First-principles data

At the harmonic transition-state theory on optB88-vdW//rev-vdW-DF2 level, the reaction Ru(CH2CHCHCH2)(PhEt)* → Ru(CH2CHCHCH2)* + PhEt* on Ru(0001) precovered with 7.5 H per nm² (1.59 nm² cell, PhEt: ethylbenzene) (remark: the same calculation in rev-vdW-DF2 missed its lab check on clean surfaces' barriers; a bond is so stretched that an adsorbate may be little more than its pieces; may be too fast, as any rise to the separated fragments isn't counted) shows a log10 of the forward rate constant in s⁻¹ at 200 °C of 12.6, a log10 of the forward rate constant in s⁻¹ at 300 °C of 12.7 and a log10 of the forward rate constant in s⁻¹ at 400 °C of 12.7. At the DFT (PBEsol) level, randomly placed Sn atoms on Si sites in CoSi2 [Fm-3m] (5.8 per 100 lattice sites, or 9% of the Si sites) shows a typical Sn–Sn NN distance of 3.74 Å, a typical nearest-neighbor distance from Sn to Co of 2.43 Å, a typical nearest-neighbor distance from Sn to Si of 2.72 Å, a typical Co–Co NN distance of 3.68 Å, a typical nearest-neighbor distance from Co to Si of 2.27 Å and a typical Si–Si NN distance of 2.62 Å. According to DFT (r2SCAN), an unsaturated bond on a Ga atom bonded to three N atoms, close to the interface of SiO₂ on the polar faces of Al₀.₂₅Ga₀.₇₅N (0.6 Å into the Al0.25Ga0.75N from interface 1, the metal face, (0001), of Al0.25Ga0.75N against SiO2, total charge 0, reaction: among the atoms of Ga-H + H2O, a step that breaks Ga-H and O-H and forms Ga-O and H-H) (remark: one path at one site in one model; a more direct path may be much lower; not checked against measurements) has a barrier for the forward reaction of 1.04 eV and an energy of the transition state relative to the final state of 0.06 eV. At the ωB97X-D3(BJ) level, the gas-phase reaction Si(NH₂)(OCH₃)₃ + NH₃ → Si(NH₂)₂(OCH₃)₂ + CH₃OH shows a H-O distance (new bond, second product) of 0.96 Å and a Mayer bond index for the H-O bond formed in the second product of 0.98. At the ωB97M-V//ωB97X-D3(BJ) (ωB97X-V for some structures) level, the precursor complex in the gas-phase ligand metathesis of Mo(C₂H₅)Cl₃ with Zn(C₂H₅)₂ giving Mo(C₂H₅)₂Cl₂ and Zn(C₂H₅)Cl (triplet state) (remark: not checked against measurements) shows an enthalpy relative to the separated reactants at 298 K of -33.8 kJ/mol. At the PBEsol ΔSCF on r²SCAN geometries level, an N atom (bonded to 6 Ti at 2.15 to 2.17 Å; 3.0 Å from the defect's centre; 3.5 Å into the electrode from the electrode's outer plane that the polarization points away from) at O on N's site (3.5 Å into the electrode from the electrode's outer plane that the polarization points towards) in a stack of orthorhombic Hf0.5Zr0.5O2 between TiN(111) electrodes with 5.6 more O per nm² (remark: atoms' shifts narrowly missed their lab check; one small model of the interface; the oxide has a head-to-head domain wall) shows a ΔBE (N 1s, same atom, with defect minus without) of 0.05 eV, an initial-state N 1s binding energy shift relative to the same atom in the defect-free structure of 0.04 eV and a core-hole screening contribution to the N 1s shift with respect to the same atom in the absence of the defect of 0.01 eV. At the r²SCAN+rVV10//rev-vdW-DF2 level, the reaction HI* → H* + I* on Ir(111) precovered with 1.9 (Cp) per nm² (supercell area of 1.61 nm²) (remark: the same calculation in rev-vdW-DF2 missed its lab check on clean surfaces' barriers; the layer has a lower arrangement that the search missed; counts from the reactant's rearranged layer; the top may be too high, as its layer is in a higher form than the reactant's; the saddle is mainly another motion than the bond's breaking) shows a reverse barrier height, E_b,rev, from products at infinite separation on the surface of 2.31 eV. At the DFT (r2SCAN) level, rs-ZnO with 2.08% Ge and 2.08% charge-compensating vacancies on the cation sites (σ = 0, single SQS configuration, Zn₄₆GeO₄₈) (remark: not checked against measurements) shows an a of 4.264 Å. At the DD-PBE0 on HSE06 geometries level, the (Hᵢ + Mg_{Ti}) complex in anatase (O₂Ti) (net charge 0, electron spin 1/2, roughly Cs local symmetry) (remark: this charge is never the stable one) shows a spin population summed over all H atoms of 0.00 electrons, a spin population summed over all Mg atoms of 0.00 electrons, a spin population summed over all O atoms of 1.06 electrons and a spin population summed over all Ti atoms of -0.06 electrons. At the HSE06 on r²SCAN geometries level, an O atom (neighbours Ga at 1.94 Å (which has 6 O), In at 2.19 Å (5 O), In at 2.22 Å (6 O), In at 2.27 Å (6 O); 2.46 Å from the defect) at interstitial H (charge -1; as H on metal; nearest metals In at 1.7 Å, In at 2.3 Å, Ga at 3.0 Å, In at 3.1 Å and Ga at 3.1 Å) in indium gallium oxide (amorphous, 1 In per 2 Ga) (remark: such values missed their lab check; a learned potential made the glass; usually not the lowest form at this charge) shows a ¹⁷O C_Q of -2.76 MHz and an EFG asymmetry parameter η of 0.34. According to rev-vdW-DF2, a 2-atom tin cluster supported on monolayer SnS₂ in the 1T phase (before reaction with the surface) (remark: the same calculation in r2SCAN+rVV10 missed its lab check) has an E_upright/heaped − E_flat of 1.51 eV. At the rev-vdW-DF2 level, gaseous Sc(C12H19N2)(C5H5)2 (C12H19N2 has SMILES CC(C)N=C([N-]C(C)C)C1=CC=CC1) (from the crystal with space group P21/c, Z = 4 per primitive cell, hypothetical packing taken from the Y analogue) shows a magnitude of the molecular dipole of 2.39 D, a Sc-N bond length (avg.) of 2.199 Å and a Sc-C bond length (avg.) of 2.507 Å. At the r²SCAN + one-dimensional multiphonon theory with HSE06 coupling level, F on As's site in zinc-blende GaAs [F-43m] (net spin 1 μB at charge +1 and 0 μB at charge 0) (remark: one charge is never the lowest (negative U); it has rearranged away from the named sites; one vibration describes it poorly; such values missed their lab check badly, and real capture can be far faster) shows a direct nonradiative multiphonon hole capture cross section at T = 300 K, initial charge state 0 of 9.1e-18 cm². According to r²SCAN+rVV10, a near-interface oxygen interstitial in a-Al₂O₃/ML-MoS₂ (5.5 Å into the amorphous Al2O3 from interface 1, bonded to 2 Al + 1 O at charge +1, bonded to 3 Al at charge -2, Fermi level at the VBM of monolayer MoS2, against O2 molecules) (remark: one site in one model; not checked against measurements) has an E_f (q = +1) of 0.41 eV and an E_f (q = 0) of 0.23 eV. According to DFT (r2SCAN), an In atom (bonded to 6 O at 2.04 to 2.39 Å) in indium zinc oxide (amorphous, 2 In per 1 Zn) (defect-free quenched configuration #3) (remark: such values missed their lab check, which had only other elements; a learned potential made the glass) has a ¹¹⁵In quadrupole coupling C_Q (eQV_zz/h) of -227 MHz and an EFG asymmetry parameter η of 0.79. At the RPBE-D3//r²SCAN+rVV10 level, Ru(EtCp)2 adsorbed on bare β-Si3N4(0001) (adsorbed as the whole molecule, 0.67 per square nanometre) (remark: not checked against measurements; partly dissociated, with a bond stretched by over 18%; the surface is metastable, as it has a lower form) shows an adsorption energy (negative if bound) of -3.26 eV. At the LAK on r²SCAN geometries level, an H atom (of a hydroxyl; nearest O at 0.970 and 2.22 Å; its O has Zn at 2.05 Å (which has 4 O), In at 2.20 Å (6 O), In at 2.50 Å (6 O)) at interstitial H (charge +1; as a hydroxyl; nearest metals Zn at 2.4 Å, In at 2.5 Å, Zn at 2.7 Å, In at 2.7 Å and Ga at 3.0 Å) in amorphous InGaZnO_x (In/Ga/Zn molar ratio 2/1/3) (remark: such values missed their lab check, which had only other elements; a learned potential made the glass; includes a lasting rearrangement of the glass) shows a quadrupolar coupling C_Q(²H) of 0.288 MHz and an EFG asymmetry parameter η of 0.02. According to r²SCAN+rVV10, the etch step (*Ge)SiBr3 + Br(g) → *Ge• + SiBr4(g) (Br• breaking the last Si-Ge back bond, from the Si side) on Ge(111) with every top Ge atom bearing a single H (1.25 nm² supercell) (remark: its electronic state is in doubt; without the halogen atom's spin-orbit coupling) has a ZPVE correction to the saddle-point energy relative to isolated reactants of 0.00 eV and a ΔZPE of reaction (separated reactants → separated products) of 0.00 eV. According to RPBE//rev-vdW-DF2, the reaction Rh(CH2CHCHCH2)(Cp)* + O* → Rh(Cp)* + CH2CHCH(CH2)O* on Rh(100) (remark: this method puts whole depositions too far uphill; an adsorbate's ring lies on the surface, and has nearly left its metal) has a ΔE of reaction with adsorbates at infinite separation of -0.46 eV. At the DFT (r2SCAN) level, an O atom (bonded to 1 In, 1 Ga and 2 Zn; 2.94 Å from the defect) at an O vacancy holding one H (charge -1; as H on metal; the missing O was bonded to 1 In, 2 Ga and 1 Zn; nearest metals In at 1.6 Å, Ga at 2.0 Å, Ga at 2.1 Å, Zn at 2.7 Å and Ga at 3.5 Å) in amorphous InGaZnO_x (In/Ga/Zn molar ratio 2/3/1) (remark: such values missed their lab check; a learned potential made the glass; it may ionize in a larger cell; metals trap two of the electrons, and in HSE06 such forms are almost never as stable as charge +1) shows a ¹⁷O C_Q of -1.00 MHz and an EFG asymmetry parameter η of 0.78. At the hybrid DFT (HSE06) level, anion-site Se-doped P21/c monoclinic HfO₂ at 3.12% of anion sites (Hf₃₂O₆₂Se₂ cell at its equilibrium lattice parameters) (remark: not checked against measurements) shows a smallest pseudocubic lattice constant of 5.160 Å, an intermediate pseudo-cubic cell parameter of 5.248 Å and a longest pseudocubic lattice constant of 5.268 Å. At the r²SCAN ΔSCF on r²SCAN+rVV10 geometries level, a C atom (bonded to 2 C and F, and to Zr of the surface) of intact adsorbed hexafluorobutadiene on bare m-ZrO₂(-111) surface (surface coverage 0.75 nm⁻²) (remark: not checked against measurements; at best metastable, as a reacted form is lower) shows a ΔE_B(C 1s) relative to C(2 C, F) in gaseous C₄F₆ of -3.14 eV, an initial-state part of the C 1s shift (relative to C bonded to 2 C and F in gaseous C4F6) of -1.35 eV and a final-state (screening) part of the C 1s shift (relative to C bonded to 2 C and F in gaseous C4F6) of -1.79 eV. According to LAK with a full core hole on r²SCAN geometries, an O atom (neighbours Ga at 2.01 Å (which has 5 O), In at 2.12 Å (5 O), In at 2.16 Å (5 O), In at 2.32 Å (5 O); 2.4 Å from the defect) at an O vacancy (charge +2; the missing O was bonded to 1 In and 2 Ga; nearest metals Ga at 1.9 Å, Ga at 2.1 Å, In at 2.4 Å, In at 3.4 Å and In at 3.6 Å) in indium gallium oxide (amorphous, 1 In per 1 Ga) (remark: such values missed their lab check; a learned potential made the glass) has an O K-edge absorption onset shift relative to the same atom without the defect of 0.66 eV and an O K-edge absorption centroid shift relative to the same atom without the defect of -0.17 eV. According to ωB97M-V/C-PCM//B3LYP-D4, Si–Ge bond cleavage in SiH(GeH₃)₂-GeH₃ (a cluster model of SiGe) by aqueous F⁻ in the presence of NH₄⁺ (reactants plus 3 explicit H2O, preformed etchant complex conc. 1 M, associative mechanism) (remark: this method missed its lab check) has a Gibbs free energy of the reactant complex relative to the separated reactants at 25 °C of 44.9 kJ/mol, a Gibbs free energy of the first intermediate (adduct) relative to the separated reactants at 25 °C of 54.1 kJ/mol, a ΔG(IM2) relative to isolated reactants (bond cleaved, new group on central atom, T = 25 °C) of 80.4 kJ/mol, a ΔG(25 °C) for separated reactants → TS3 (H transfer accompanying Si–O formation) of 87.6 kJ/mol and a G(product complex) − G(separated reactants) at 25 °C of -4.0 kJ/mol. At the hybrid DFT (HSE06) level, As on Al's site in α-Al2O3 [R-3c] (net spin 1 μB at charge -3 and 0 μB at charge -4, in a metastable form at charge -4) (remark: one charge is never the lowest (negative U); an unsure charge correction; such values missed their lab check) shows an energy released on relaxing charge state -3 from the equilibrium geometry of charge state -4 to its own of 1.77 eV, a Huang–Rhys factor in charge state -3, starting from the geometry of charge state -4 of 43, an effective phonon frequency ħΩ for charge state -3 in the -3/-4 configuration coordinate diagram of 35 meV, an energy released on relaxing charge state -4 from the equilibrium geometry of charge state -3 to its own of 1.83 eV, a Huang–Rhys factor in charge state -4, starting from the geometry of charge state -3 of 40 and an effective phonon frequency ħΩ for charge state -4 in the -3/-4 configuration coordinate diagram of 39 meV. At the DFT (r2SCAN) level, V_O near the Al₂O₃/GaN(0001) interface (2.7 Å into the amorphous Al2O3 from interface 1, the Ga face, (0001), of GaN against Al2O3, total charge +2, reaction: H in the O vacancy + H on a nearby anion → the vacancy + H2) (remark: one path at one site in one model; not checked against measurements) shows a barrier for the forward reaction of 0.16 eV, an energy of the transition state relative to the final state of 0.61 eV and a reaction energy, ΔE of -0.45 eV. At the r²SCAN+rVV10 level, the reaction Hf-O + HCl → Hf-Cl + H-O of one molecule with one Hf-O bond in non-crystalline HfAl₂O₅ (representative Hf–O bond of 2.07 Å, attacked Hf 7-coordinated by O, leaving O bonded to 1 Al and 2 Hf at 109° and 114° to the bond, product state) (remark: a learned potential made the glass; other bonds change too; the molecule falls apart with no barrier; the attacked bond doesn't fully break) shows a Bader atomic charge Q of the attacked hafnium centre of 2.61 e, a Bader charge of the leaving oxygen of -1.42 e, a QTAIM charge of the molecule's Cl atom of -0.67 e and a net atomic charge of the transferred H from Bader analysis of 0.66 e. At the DFT-LDA level, single-layer Al₂Se₃ with an α-In₂Se₃-type structure (uniform polarization reversal at fixed lattice) (remark: not checked against measurements) shows an energy barrier for polarization switching of 66.63 meV per 5-atom cell. According to r²SCAN+rVV10, the band of the symmetric Si-Cl stretch of Cl bonded to Si (mixed with the Si-Si stretch of Si bonded to C, two Cl and Si; one mode per cell) at the reacting site after the step Si-H* + Si(nPr)Cl3 → Si-Si(nPr)Cl2* + HCl on (2×1)-reconstructed Si(100) surface with each dimer atom capped by a single H (1.2 nm² surface cell) (remark: the product may have lower forms) has a relative contribution of the named vibration to the band of 55 %. According to optB88-vdW on rev-vdW-DF2 geometries, an ordered monolayer of the sulfonic acid C8H18O3S (R-SO3H → RSO3* + H*, R = octyl, H* on a surface anion) on bare MgO(100) surface (remark: this kind of calculation missed its lab check) has an energetically most favorable coverage on a per-molecule basis (out of 3.25, 3.79 and 4.55) of 3.25 molecules/nm². According to rev-vdW-DF2//r²SCAN+rVV10, the etch step (*Ge)(*Si)(*SiF)GeF + H(g) → (*Si)(*SiF)GeHF + *Ge• (H• breaking the Ge-Ge back bond) on (100) surface of Si₀.₅Ge₀.₅ in the 2×1 reconstruction with one F at each end of every dimer (at a site with one Ge that starts bonded to F at 1.75, Si at 2.40, Si at 2.47 and Ge at 2.43 Å, whose 2.43 Å bond breaks, 1.22 nm² cell) (remark: not checked against measurements; one random arrangement of the alloy) has an E_rxn (product minus isolated reactants) of -1.22 eV and a reaction energy at the most favourable site found (product relative to separated reactants) of -1.36 eV. According to DFT (r2SCAN), an O atom (bonded to 2 Ga; 2.85 Å from the defect) at an O vacancy holding one H (charge +1; as H on metal; the missing O was bonded to 1 In and 2 Ga; nearest metals Ga at 1.7 Å, Ga at 1.8 Å, In at 2.6 Å, Ga at 3.3 Å and In at 3.7 Å) in indium gallium oxide (amorphous, 1 In per 5 Ga) (remark: not checked against measurements; a learned potential made the glass; without the cell's charged background, about 0.2 eV higher per unit of positive charge; with the core hole its sign may differ) has an O 1s XPS binding energy shift (initial-state approximation) referenced to the mean of all O sites in the defect-free film of -0.34 eV and an initial-state O 1s core-level binding energy shift relative to the same atom in the defect-free structure of 0.02 eV.